According to PBEsol, SrNiIrSn2 (P4/nmm) has a volume of 21.3 A^3/atom. According to r²SCAN, Cd$_{5}$Hg$_{2}$Se$_{7}$ (No. 160) has a volume of 29.1 A^3/atom.